SCAN+rVV10 predicts that K$_{4}$CsClI$_{4}$ [#71] (remark: doubtful: it includes the strain energy of another functional's geometry) has an energy of mixing from Cs5ClI4 and K5ClI4 in the Immm structure of 9.578 meV/atom.
optB86b-vdW predicts that K$_{3}$Cs$_{2}$ClI$_{4}$ [#71] (remark: doubtful: it includes the strain energy of another functional's geometry) has an energy of mixing from Cs5ClI4 and K5ClI4 in the Immm structure of 15.10 meV/atom.
revTPSS gives KCs$_{4}$ClI$_{4}$ [#71] (remark: doubtful: it includes the strain energy of another functional's geometry) an energy of mixing from Cs5ClI4 and K5ClI4 in the Immm structure of 5.655 meV/atom.